DFT results

Calculations on a surface Al atom (bonded to 3 O, and to N of the adsorbate; 0.3 Å above the adsorbate-free surface's top heavy atom) beside intact adsorbed N2H4 on bare α-Al2O3(0001) (coverage 0.73 per nm²) with HSE06 ΔSCF on r2SCAN+rVV10 geometries (remark: its calibration, in a metal, may not carry over) yield an Al 2p3/2 binding energy (referenced to the vacuum level of the adsorbate-free surface, calibrated to one measured line) of 78.24 eV.